DFT results

Compound  Space group  System  Method  Remark  Result
monoclinic Sn2VTiS8  P2/m, #10  +2% biaxial strain in the (001) plane  MS-PBEl  -  maximum local spin moment 1.074 Bohr magnetons
tetragonal IrBaK2O4  I-4m2, #119  -2% biaxial strain in the (001) plane  PBEsol  -  maximum local spin moment 1.092 Bohr magnetons; half-trace of the in-plane stress tensor (compression negative) -4.256 GPa
orthorhombic Al2CoSeO8  Cmmm, #65  -  HSE06  -  maximum local spin moment 0.854 Bohr magnetons
monoclinic MnSbS2Br  C2/m, #12  -3% biaxial strain in the (001) plane  r2SCAN+rVV10  -  maximum local spin moment 4.472 Bohr magnetons
orthorhombic BiAl2IrO8  Cmmm, #65  on the lattice of IrIn2BiO8  HSE06  -  maximum local spin moment 1.198 Bohr magnetons
tetragonal Mn5Ba5O13  P4/m, #83  -  HSE06  -  maximum local spin moment 3.455 Bohr magnetons
monoclinic OsHBr2Cl4  C2/m, #12  -2% biaxial strain in the (100) plane  HSE06+D3  -  maximum local spin moment 2.086 Bohr magnetons; total energy per atom referenced to zero strain 1.835 meV atom⁻¹; half-trace of the in-plane stress tensor (compression negative) -0.479 GPa
trigonal VNbBr6  P-31m, #162  -  r2SCAN+D3(BJ)  -  maximum local spin moment 2.416 Bohr magnetons
monoclinic CrMgF5  C2/c, #15  spins parallel  WC  -  maximum local spin moment 2.322 Bohr magnetons
tetragonal CoOF  P41212, #92  on the lattice of TiOF  HSEsol  -  maximum local spin moment 3.110 Bohr magnetons
Tl2FeFCl3  Immm  -  HISS  not the ground state  maximum local spin moment 3.587 Bohr magnetons
monoclinic MnAgNaTe2  Cm, #8  -  PBEsol  -  maximum local spin moment 4.065 Bohr magnetons
Ti4CrN4  I4/m  -  r²SCAN  doubtful: two programs disagree under PBEsol  maximum local spin moment 2.025 Bohr magnetons
tetragonal MnMgSe2  P-4m2, #115  +1% biaxial strain in the (001) plane  PBEsol+SOC  -  maximum local spin moment 4.279 Bohr magnetons; magnitude of the largest atomic orbital magnetic moment 0.012 Bohr magnetons
RbCuFeTe2  I-4m2  -  HSE06  not the ground state  maximum local spin moment 3.471 Bohr magnetons
ScNiO3  Pnma  spins ferromagnetic  HSE06  -  maximum local spin moment 1.064 Bohr magnetons